DFT results

product complex for the gas-phase ligand-exchange reaction ReCl5 + AlI3 → ReCl4I + AlClI2, multiplicity = 3 by ωB97X-D3(BJ) → Al-Cl distance (bond that the reaction forms) 2.24 Å, Al-Cl Mayer bond order (bond that the reaction forms) 0.75
polar orthorhombic (Pca21) HfO2 with Sr on 3.12% of the cation sites, compensating vacancies on 1.56% of the O sites and uncompensated vacancies on 1.56% of the O sites, stress-free, one quasi-random Hf31SrO62 cell, uniform polarization reversal with oxygen crossing the cation planes, through Pbcm by PBEsol (remark: not checked against measurements) → switching barrier 158.3 meV per formula unit, energy of the reversed state relative to the start, with the dopants left in place 7.6 meV per formula unit, spontaneous polarization (half the charge switched along c) 65.7 μC/cm²
hydroxylated m-HfO2 ((-111)) with surface densities of 2.3 terminal OH, 2.3 bridging OH and 2.3 H2O per nm², reaction O-H* + GaMe3 → O-GaMe2* + CH4 (first ligand exchange), slab model with a 1.31 nm² lateral cell by r2SCAN+rVV10 → zero-point correction to the transition-state energy (relative to the separated reactants) -0.07 eV, zero-point correction to the reaction energy (from the separated reactants to the separated products) -0.01 eV
H2 adsorbed on Ru/Si-terminated CsCl-type RuSi(110) precovered with 14.4 H per nm², 0.97 nm² cell by rev-vdW-DF2 → net Bader charge on the adsorbate 0.00 e, work function change on adsorption -0.01 eV, highest harmonic wavenumber of the adsorbate 4271 cm-1
α-cristobalite SiO2(101) slab bearing 4.9 single silanols (≡Si-OH) per square nanometer of surface, band of the Si-O stretch of OH bonded to Si (mixed with the bend of OH bonded to Si; motion of the slab's own bonds; 8 modes per cell) at the reacting site before the step O-H* + HfI4 → O-HfI3* + HI, computational cell 1.6 nm² in area by rev-vdW-DF2 (remark: such values missed their lab check in r2SCAN+rVV10) → harmonic wavenumber (intensity-weighted mean) 898 cm-1
ordered Mg0.25Zn0.75Se (P-43m, #215), Si_Zn defect, alloy with an ordered atomic arrangement by r2SCAN → unpaired electrons (charge +2) 0.0, unpaired electrons (charge +1) 1, unpaired electrons (charge 0) 0.0
monoclinic ZrO2, Ge_Zr–Ge_Zr center, charge +1, spin 1/2, about Ci symmetry, nucleus: O with 3 Zr at 2.09 to 2.19 Å, 2.5 Å from the atom with the most spin, mean of 2 alike by DD-PBE0 on HSE06 geometries → isotropic ¹⁷O hyperfine coupling a -5.15 MHz, axial ¹⁷O hyperfine coupling b (A∥ = a + 2b) -2.91 MHz, quadrupole coupling eQVzz/h of ¹⁷O -1.24 MHz, net spin on the atom (in its Voronoi cell) 0.015 electrons
Be-substituted polar orthorhombic HfO2 with Be on 3.12% of cation sites and 1.56% of the O sites vacant to compensate it, (111)-oriented film at 0% epitaxial strain, biaxial, one Hf31BeO63 special quasirandom structure, uniform switching through the Pbcm phase, oxygen ions passing through the cation planes by r2SCAN+rVV10 → mean travel of the anions relative to the cations 0.723 Å, effective charge of an anion over its travel -2.04 e